First-principles data

vacuum-separated HfO2 (101) slab containing 8 cation planes and constructed from the non-centrosymmetric orthorhombic structure (space group Pca2_1), 1 by 2 cell, polar axis c, positive face takes up 1 OH⁻ and negative face an equal number of H⁺ per 73 Å² cell / r2SCAN+rVV10 (remark: not checked against measurements) / percent change in the distance between cation planes 1 and 2 with respect to the bulk (counting from the positively polarized surface): -16.4 % / percent change in the distance between cation planes 2 and 3 with respect to the bulk (counting from the positively polarized surface): 7.3 % / percent change in the distance between cation planes 3 and 4 with respect to the bulk (counting from the positively polarized surface): -0.3 % / percent change in the distance between cation planes 4 and 5 with respect to the bulk (counting from the positively polarized surface): 0.6 % / percent change in the distance between cation planes 5 and 6 with respect to the bulk (counting from the positively polarized surface): 0.0 % / percent change in the distance between cation planes 6 and 7 with respect to the bulk (counting from the positively polarized surface): 6.4 %
substrate-free film comprising 5 (111) cation planes of the cubic ZrO2 crystal (P-43m), 2 O per face in a 45 Å² surface unit cell, each replaced with 2 F / r2SCAN+rVV10 (remark: not checked against measurements; the film left that phase as it relaxed, and what it became depends on the search) / interlayer relaxation between cation layers 1 and 2 relative to the bulk (numbered from the surface, averaged over both faces): 3.9 % / interlayer relaxation between cation layers 2 and 3 relative to the bulk (numbered from the surface, averaged over both faces): 2.3 %
vacuum-separated Hf0.5Zr0.5O2 (100) slab containing 8 cation planes and constructed from the tetragonal structure (space group P42/nmc), 3.6 × 3.6 × 5.2 Å cell setting, Hf/Zr ordered in alternate layers, 3 O removed per 37 Å² of each surface and 2 F added per atom removed / r2SCAN+rVV10 (remark: not checked against measurements; it may have no barrier to the lower form; only metastable) / interlayer relaxation between cation layers 1 and 2 relative to the bulk (numbered from the surface with the higher vacuum level): 10.1 % / interlayer relaxation between cation layers 2 and 3 relative to the bulk (numbered from the surface with the higher vacuum level): -2.2 % / interlayer relaxation between cation layers 3 and 4 relative to the bulk (numbered from the surface with the higher vacuum level): 1.2 % / interlayer relaxation between cation layers 4 and 5 relative to the bulk (numbered from the surface with the higher vacuum level): 1.8 % / interlayer relaxation between cation layers 5 and 6 relative to the bulk (numbered from the surface with the higher vacuum level): -4.7 % / interlayer relaxation between cation layers 6 and 7 relative to the bulk (numbered from the surface with the higher vacuum level): 10.8 %